formula  space group  system  theory  remark  result
VHfCN  R3m, No. 160  -  DFT (PBEsol)  -  density of states within about 0.2 eV of the Fermi energy 0.440 states/eV per atom; average Fermi velocity 4.099 10⁵ m/s
TiSSe  -  sheet, -1.2% uniaxial strain in its plane, at right angles to a shortest lattice vector  r2SCAN meta-GGA  -  density of states within about 0.2 eV of the Fermi energy 0.162 states/eV per atom; total energy per atom referenced to zero strain 1.398 meV/atom; σ2D (uniaxial, tensile positive) -0.918 N/m
BiTiO₃  Pm3̄m, No. 221  at 6 GPa  DFT (PBEsol)  -  density of states within about 0.2 eV of the Fermi energy 0.434 states/eV per atom
TaTiC₂  P4/mmm, No. 123  -  DFT-LDA  -  density of states within about 0.2 eV of the Fermi energy 0.297 states/eV per atom; average Fermi velocity 6.928 10⁵ m/s
HfZrSe₃Te  -  2D form, +1% biaxial strain in its plane  DFT (PBE)  doubtful  density of states within about 0.2 eV of the Fermi energy 0.091 states/eV per atom
InPb  Pm3̄m, No. 221  -  PW91  -  density of states within about 0.2 eV of the Fermi energy 0.512 states/eV per atom; average Fermi velocity 12.51 10⁵ m/s; C11 35.42 GPa; C12 40.13 GPa; C44 11.91 GPa
PdAg₃  Cmmm, No. 65  -  DFT (PBE)  -  density of states within about 0.2 eV of the Fermi energy 0.318 states/eV per atom
VGe2As  R3m  -  DFT (PBE)  -  density of states within about 0.2 eV of the Fermi energy 0.641 states/eV per atom; average Fermi velocity 2.802 10⁵ m/s
BaSrNbTiO6  P4mm  -2.4% biaxial strain in the (001) plane  revPBE  -  density of states within about 0.2 eV of the Fermi energy 0.189 states/eV per atom
Pb2HgSe2Te  Immm  -  r2SCAN meta-GGA  doubtful  density of states within about 0.2 eV of the Fermi energy 0.212 states/eV per atom
Hf₄Al₂CN  P3̄m1, No. 164  -2.4% biaxial strain in the (0001) plane, other dimensions held  DFT (PBE)  -  density of states within about 0.2 eV of the Fermi energy 0.341 states/eV per atom; avg. in-plane stress (+ = tension) -9.308 GPa
TaPtAs2Br2  Pm  +0.5% uniaxial strain along [010]  PBE+D3(BJ)  -  density of states within about 0.2 eV of the Fermi energy 0.372 states/eV per atom
VNb2WC4  Pmm2  on the lattice of TaNb2WC4  DFT-LDA  -  density of states within about 0.2 eV of the Fermi energy 0.735 states/eV per atom
K₂Au₃  Immm, No. 71  +2.4% biaxial strain in the (001) plane  DFT (PBEsol)  -  density of states within about 0.2 eV of the Fermi energy 0.208 states/eV per atom; avg. in-plane stress (+ = tension) 2.978 GPa
SbGaP₂  P3m1, No. 156  at 6 GPa  DFT (PBE)  -  density of states within about 0.2 eV of the Fermi energy 0.215 states/eV per atom; average Fermi velocity 5.332 10⁵ m/s
TiReFeIr  P4mm, No. 99  on the lattice of TiReFeCo  DFT-LDA  -  density of states within about 0.2 eV of the Fermi energy 1.024 states/eV per atom; average Fermi velocity 2.445 10⁵ m/s; near-EF spin polarization -10.23 %; max. atomic spin moment ms 1.187 Bohr magnetons